Simulation summary

C7H8ClNO3S (#9) by r2SCAN+rVV10 shifted to the HSE06 gap -> refractive index n (λ → ∞) 1.76, high-frequency dielectric constant 3.09, n(589 nm) 1.80, long-wavelength birefringence 0.228, 589 nm birefringence 0.257, νd 28
(NH4)2Mn(H2P2O7)2·2H2O (P-1) by r2SCAN+U+rVV10 shifted to the HSE06 gap -> refractive index n (λ → ∞) 1.54, high-frequency dielectric constant 2.36, n(589 nm) 1.55, long-wavelength birefringence 0.046, 589 nm birefringence 0.047, νd 81
SrCuH3 (#36) by r2SCAN shifted to the HSE06 gap -> refractive index n (λ → ∞) 2.29, high-frequency dielectric constant 5.25, n(589 nm) 2.51, long-wavelength birefringence 0.077, 589 nm birefringence 0.114, direct optical absorption onset E_onset at 1 μm⁻¹ 2.57 eV
GeVO(PO4) (#2) by r2SCAN+U shifted to the HSE06 gap -> refractive index n (λ → ∞) 1.89, high-frequency dielectric constant 3.57, n(589 nm) 1.93, long-wavelength birefringence 0.099, 589 nm birefringence 0.116, νd 26